According to PBEsol, Sr2Zn3 (space group Cmcm) has a ΔEf of -0.18 eV/atom.

At the rev-vdW-DF2 level, La2OsI2 (space group R-3m) shows a ΔEf of -0.81 eV/atom.

According to r²SCAN, Nb2SiS (space group P-6m2) has a ΔEf of -0.81 eV/atom.

At the HSE06+D3 level, indium selenide chloride (space group Cm) shows a ΔEf of -0.94 eV/atom.

According to r2SCAN+rVV10, PbGeTeO6 (space group P312) has a ΔEf of -1.50 eV/atom.

At the r²SCAN level, PmRu2P2 (space group I4/mmm) shows a ΔEf of -1.13 eV/atom.

At the r2SCAN+rVV10 level, Mg7HgTa4O18 (space group P3) shows a ΔEf of -2.94 eV/atom.

At the r2SCAN+rVV10 level, HfTe (space group P-6m2) shows a ΔEf of -0.80 eV/atom.

At the PBE level, NaPb2Sn (space group P4/mmm) shows a ΔEf of -0.11 eV/atom.

At the r²SCAN level, RbScAs2O7 (space group P21/c) shows a ΔEf of -2.14 eV/atom.

According to r²SCAN, LiBaCl3 (space group R-3c) has a ΔEf of -2.56 eV/atom.

According to r²SCAN, Pb4MgIn2O8 (space group P-1) has a ΔEf of -1.54 eV/atom.

According to r2SCAN+D4, BiThO3(IO3) (space group Pbca) has a ΔEf of -1.96 eV/atom.

At the PBEsol level, CH2N2 (space group Fdd2) shows a ΔEf of -0.10 eV/atom.

At the r2SCAN+rVV10 level, LuIn5P6S24 (space group C2) (ISPIN = 1) shows a ΔEf of -0.57 eV/atom.

According to r²SCAN, LiTi3O4 (space group Pm-3m) has a ΔEf of -2.71 eV/atom.

According to PBEsol, Ti2TaRu3 (space group P-3m1) has a ΔEf of -0.61 eV/atom.

According to r²SCAN, Ti2O3F (space group P4/mmm) has a ΔEf of -3.30 eV/atom.

At the r²SCAN level, Li2InBTe4 (space group I-4) shows a ΔEf of -0.51 eV/atom.

According to r2SCAN+rVV10, potassium diiodoaurate (space group C2/m) has a ΔEf of -0.77 eV/atom.

When ZrSi (FeB type, Pnma) is measured, the formation enthalpy is -37 kcal/mol (298 K). According to r2SCAN+rVV10, zirconium monosilicide (space group Fm-3m) has a ΔEf of -0.76 eV/atom.

According to r2SCAN+rVV10, NaCu2S2 (space group P-3m1) has a ΔEf of -0.64 eV/atom.

According to r²SCAN, CsZnSb2 (space group P21/c) has a ΔEf of -0.35 eV/atom.

At the r²SCAN level, ErScO3 (space group P63cm) shows a ΔEf of -3.89 eV/atom.